First-principles data

a lone Os adatom on an octahedrally coordinated (1T) HfS2 monolayer was studied in r2SCAN+rVV10, where its d_min(adatom–S) at the lowest-energy adsorption site equals 2.30 Å, its elevation above the unadsorbed surface's outermost atom at the energetically lowest site equals 0.58 Å, its q_Bader at the most stable adsorption site equals 0.11 e and its magnitude of the adatom's Hirshfeld magnetic moment (spin only) at the lowest-energy site equals 1.38 μ_B.

a single Mn adatom on monolayer MoS2 under 1.5% of biaxial tension was studied in r2SCAN+rVV10 (remark: may depend on the cell and k-mesh; functionals disagree on its spin), where its distance to the closest S atom at the transition state for the easiest surface hop equals 2.48 Å, its adatom z coordinate at the saddle point of the easiest hop, with the clean surface's topmost atom at z = 0 equals 1.82 Å, its Bader charge in the transition state (TS) of the easiest hop equals 0.80 e and its magnitude of the Hirshfeld atomic spin population N↑ − N↓ of the adatom at the easiest hop's saddle point equals 5.49 μ_B.